{"compound": "YBiO2I2", "space_group": "P4mm", "method": "r2SCAN shifted to the HSE06 gap with spin–orbit coupling", "computed onset above band gap [eV]": 0.30, "onset of direct absorption at 10 per μm [eV]": 3.00, "direct absorption at 589 nm [per μm]": 0.00, "efficiency of an ideal solar cell 0.5 μm thick by direct absorption [%]": 12.1}